Simulation summary

At the hybrid DFT (HSE06) level, Sn on Si's site next to interstitial Ni in diamond cubic Si (space group Fd-3m) (remark: Sn_Si–Ni_i(0) is lower with its parts further apart) shows a net magnetic moment of the defect with charge 0 of 0 μB.

According to hybrid DFT (HSE06), a C dopant on an O site paired with a Si dopant on a Hf site in monoclinic HfO2 has a net magnetic moment of the defect with charge +4 of 0 μB, a net magnetic moment of the defect with charge +3 of 1 μB, a net magnetic moment of the defect with charge +2 of 0 μB and a net magnetic moment of the defect with charge -2 of 0 μB.